formula	space group	system	theory	density of states within about 0.2 eV of the Fermi energy [states/eV per atom]
tetragonal BaCo2Ge2(100) surface	I4/mmm, tetragonal	9.9 Å film	DFT (PBEsol)	0.791